DFT results

compound & space group & system & method & remark & result \\
\hline
bare W(110) & - & inhibitor layer of ethanol (bound by EtOH → C2H5O* + ½ H2), 1.48 nm² cell & r2SCAN+rVV10 & this method missed its lab check on layers' densities and losses & reaction energy per added molecule from 5.4 to 6.1 per nm² -0.81 eV; reaction energy per added molecule from 6.1 to 6.7 per nm² -0.85 eV; reaction energy per added molecule from 6.7 to 7.4 per nm² -0.17 eV \\
thermal ALD of RuAl on Al-terminated RuAl(100) from Ru(dmbd)(CO)3, then Al(CH3)3 & - & doses: 10 Pa for 2 s then 100 Pa for 10 s, with 5 s purges, dmbd: 2,3-dimethylbutadiene & a mean-field microkinetic model on optB88-vdW//rev-vdW-DF2 (worse than guessing on published processes) & this model missed its lab check; growth from the precursor alone may be false; the model has no sink for the precursor's carbon, so any that stays limits growth; no growth of RuAl, with solid Al2O3 favoured; that may be false, as this functional puts deposition too far uphill; not yet steady & net growth per cycle (GPC) of Al at 300 °C 0.021 atoms/nm²; net growth per cycle (GPC) of Ru at 300 °C 0.00 atoms/nm² \\
TiCp adsorbed on Si/Ti-terminated C54-TiSi2(131) (axes a < b < c) & - & - & r2SCAN+rVV10//rev-vdW-DF2 & the same calculation in rev-vdW-DF2 missed its lab check & energy of formation from Ti(s), CH$_4$(g) and H$_2$(g) 3.88 eV \\
gas-phase dissociative electron attachment e⁻ + ZnEt(NH2) → ZnEt⁻ + NH2 & - & - & PBE0-D3(BJ)//ωB97X-D3(BJ) & not checked against measurements & thermochemical threshold at 0 K 2.72 eV \\
anatase (titanium dioxide) & - & point defect Cu$_{\mathrm{Ti}}$, charge +1, spin 2, about Cs symmetry, nucleus: Cu with 6 O at 1.94 to 2.04 Å, part of the defect and with the most spin & r2SCAN on HSE06 geometries & a lower, rearranged state exists & spin density integrated over the atom's Voronoi cell 1.024 electrons \\
wurtzite MgTe, 180° domain wall, (11-20) wall plane & - & inversion domain wall, armchair type & LDA on r2SCAN+rVV10 geometries & not checked against measurements & E$_{DW}$ 84.5 mJ/m²; Peierls energy barrier for one-step translation of the whole domain wall 83.6 mJ/m² \\
gaseous SnBr & - & - & PBE0-D3(BJ) & spin-orbit coupling is treated only roughly & d(Sn-Br), centre to ligand 2.514 Å; partial charge on the central Sn from IAO population analysis 0.32 e; net Bader charge on the Sn center 0.56 e \\
N vacancy near the interface of Si$_3$N$_4$ on the polar faces of Al$_{0.25}$Ga$_{0.75}$N & - & depth 2.3 Å in a-Si$_3$N$_4$ from interface 2 with the N face (000-1) of Al$_{0.25}$Ga$_{0.75}$N, site with 3 Si neighbours & TASK & one site in one model; the defect moves or rebonds away from this site; not converged with the cell's size; the same calculation in HSE06 missed its lab check & U_eff (q = -2) -1.32 eV \\
methylated a-SiO$_2$ representing SiOCH, with surface densities of 2.8 nm⁻² for Si-CH$_3$ and 1.4 nm⁻² for OH & - & triethylaluminium adsorbed, in-plane cell area 1.45 nm², pressure of the gas 10 Pa & transition-state theory on r2SCAN+rVV10 & not checked against measurements; one patch of a glass that a learned potential made; the slab may have a lower form & log10 of the equilibrium fractional coverage by the intact molecule at 250 °C, ignoring reactions -5.3 \\
Os on Mo's site in free-standing monolayer 2H-MoSe2 & - & - & rev-vdW-DF2 & a lower bound, as the guest's own compounds aren't counted; not checked against measurements & E$_f$(q = 0), Mo-rich, μ_Os = μ(hcp Os) 2.82 eV; E$_f$(q = 0), Se-rich, μ_Os = μ(hcp Os) 0.97 eV \\
amorphous Al$_2$O$_3$ with 7.2 OH per 100 Å² of surface & - & reaction OH* + PhPO3H2 → C6H6O3P* + H2O (PhPO3H2 = phenylphosphonic acid), in-plane cell area 1.11 nm², pressure of the gas 10 Pa & transition-state theory on optB88-vdW//r2SCAN+rVV10 & r2SCAN+rVV10 missed its lab check on sticking probabilities; includes a surface proton's move; one patch of a glass that a learned potential made; the slab has a lower form; with estimated vibrations & log10 of net reaction events per site per second at 150 °C, disregarding competing reactions 3.7; log10 of net reaction events per site per second at 250 °C, disregarding competing reactions 4.3; log10 of net reaction events per site per second at 350 °C, disregarding competing reactions 4.2; log10 of net reaction events per site per second at 450 °C, disregarding competing reactions 4.2 \\
I adatom on Si-terminated CoSi$_2$(111) & - & - & rev-vdW-DF2 & this method missed its lab check & ΔE$_{ads}$ (negative for stable adsorption) -2.52 eV; formation energy (reference species: HI(g), H$_2$(g)) -1.39 eV \\
bare WC(0001), ending in W versus amorphous SiO2 with 4.1 OH per nm² & - & initial uptake of HfCl4 with no inhibitor, precursor partial pressure 10 Pa & transition-state theory on rev-vdW-DF2//r2SCAN+rVV10 (no better than guessing on published processes) & this method missed its lab check on sticking probabilities; first steps on ideal surfaces, not a film's selectivity; one patch of a glass that a learned potential made; the slab has a lower form; this approach missed its lab check on selectivity; uptake on WC(0001) may be too high & log₁₀(r(WC(0001))/r(SiO$_2$)), T = 150 °C 0.1; log₁₀(r(WC(0001))/r(SiO$_2$)), T = 250 °C 0.4; log₁₀(r(WC(0001))/r(SiO$_2$)), T = 350 °C 1 \\
amorphous In-Zn oxide (In:Zn = 1:5) & - & O atom (bonded to 2 In and 2 Zn; 3.89 Å from the defect) at interstitial H (charge -1; as H on metal; nearest metals Zn at 1.6 Å, Zn at 1.7 Å, Zn at 2.7 Å, Zn at 2.8 Å and In at 2.8 Å) & LAK on r2SCAN geometries & such values missed their lab check; a learned potential made the glass; usually not the lowest form at this charge & C_Q(¹⁷O) 2.79 MHz \\
InGaZnO$_4$:Hf (R3m, 25% substitution on the Ga site, [Hf] = 3.1×10²¹ cm⁻³) & - & layered Ga/Zn ordering, periodically repeated neutral impurities, r2SCAN lattice of the pure host crystal, spin-orbit coupling not included & TASK on r2SCAN geometries & not checked against measurements & doped-to-undoped band velocity ratio at the Fermi surface, corrected for supercell band folding 1.03; spectral weight of the unfolded band at the Fermi surface 93 %; Hf character of the band at the Fermi surface 1.9 %; projection of the pristine host band onto the atom the dopant replaces, at the Fermi surface 4.8 % \\
hafnon (hafnium silicate) & - & point defect V$_{\mathrm{O}}$, charge -1, spin 1/2, about Cs symmetry, nucleus: Si with 4 O at 1.59 to 1.64 Å, 3.16 Å from the atom with the most spin & DD-PBE0 on HSE06 geometries & this charge is never the stable one; the isotropic part lacks core polarization & isotropic HFCC of ²⁹Si -25.6 MHz; anisotropic ²⁹Si hyperfine constant b (A∥ = a + 2b) -1.82 MHz \\
cubic BN & F$\bar{4}$3m & copper incorporated on the boron sublattice, [defect] = 1×10²⁰ cm⁻³, q = -2, ignoring scattering from mobile carriers & r2SCAN + T-matrix and Boltzmann transport & this method missed its lab check on dopants that give free carriers; the defect's scattering is probably a little low & lattice contribution to thermal conductivity at 300 K including boundary scattering with L$_b$ = 20 nm 54.1 W/(m K); lattice contribution to thermal conductivity at 300 K including boundary scattering with L$_b$ = 100 nm 128 W/(m K); lattice contribution to thermal conductivity at 300 K including boundary scattering with L$_b$ = 1000 nm 217 W/(m K) \\
a free-standing (-101) film of 5 cation layers cut from monoclinic (P21/c) Hf0.5Zr0.5O2 & - & Hf and Zr in alternate planes, bare & r2SCAN+rVV10 & not checked against measurements; the k-mesh can miss a band edge & ionization energy of the surface with the higher vacuum level 6.86 eV; ionization energy (IE) on the side with the lower vacuum energy 6.81 eV; electron affinity E$_{ea}$ of the termination with the higher vacuum energy 2.60 eV; electron affinity (E$_{vac}$ − E$_C$), lower-E$_{vac}$ surface 2.55 eV; theoretical electronic band gap (counting any surface states) 4.26 eV \\
the reaction SiCl2F* → SiClF* + Cl* on Si-terminated hexagonal MoSi2(10-11) & - & - & r2SCAN+rVV10//rev-vdW-DF2 & the same calculation in rev-vdW-DF2 missed its lab check; the saddle has no imaginary mode on a rigid slab & energy barrier for the surface reaction from the adsorbed initial state 0.10 eV \\
GeO$_2$ (amorphous) & - & reaction Ge-O + H2O → Ge-OH + H-O of one molecule with one Ge-O bond, attack at the Ge of one GeO4 unit, 1.76 Å bond taken as typical, leaving O shared by 2 Ge with a bridging angle of 126° & r2SCAN on r2SCAN+rVV10 geometries & not checked against measurements; a learned potential made the glass; other bonds change too & pre-reactive complex energy relative to the separated reactants (free molecule and empty glass) -0.52 eV \\
isolated neutral Ca–Pb atom pair & - & for the lowest-energy unrestricted determinant found & scalar-relativistic r2SCAN & - & number of unpaired electrons (n$_α$ − n$_β$) at r = 0.3 Å 2; number of unpaired electrons (n$_α$ − n$_β$) at r = 0.35 Å 2; number of unpaired electrons (n$_α$ − n$_β$) at r = 0.4 Å 2; number of unpaired electrons (n$_α$ − n$_β$) at r = 0.45 Å 2; number of unpaired electrons (n$_α$ − n$_β$) at r = 0.5 Å 2; number of unpaired electrons (n$_α$ − n$_β$) at r = 0.6 Å 2 \\
amorphous In-Ga-Zn oxide (In:Ga:Zn = 2:1:2) & - & O atom (bonded to 3 In and 1 Zn; 3.95 Å from the defect) at an O vacancy holding two H (charge +2; as one H on metal and a hydroxyl; the missing O was bonded to 2 In and 2 Zn; nearest metals In at 2.2 Å, In at 2.6 Å, Zn at 2.7 Å, Zn at 3.0 Å and In at 3.8 Å) & DFT-r2SCAN & such values missed their lab check; a learned potential made the glass; the structure isn't a minimum in HSE06 & C_Q(¹⁷O) -1.42 MHz; asymmetry η$_Q$ of the quadrupole coupling tensor 0.87 \\
gaseous SiH(OMe)2 & - & name: hydridodimethoxosilicon & binary-encounter-Bethe (BEB) theory on Hartree-Fock orbitals with an ωB97M-V threshold & not checked against measurements & total electron-impact ionization cross section at 50 eV 10.6 Å²; total electron-impact ionization cross section at 70 eV 11.5 Å²; total electron-impact ionization cross section at 100 eV 11.4 Å²; total electron-impact ionization cross section at 200 eV 9.30 Å²; total electron-impact ionization cross section at 500 eV 5.56 Å²; total electron-impact ionization cross section at 1000 eV 3.40 Å² \\
the gas-phase reaction GeH3(NEt2) → GeH2(NEt2) + H & - & - & a collision-limit estimate on CCSD(T)//PBE0-D3(BJ) & not checked against measurements & log10 of the upper limit to the high-pressure-limit rate constant (s⁻¹) at 200 °C -20.3; log10 of the upper limit to the high-pressure-limit rate constant (s⁻¹) at 300 °C -13.8; log10 of the upper limit to the high-pressure-limit rate constant (s⁻¹) at 400 °C -9.2 \\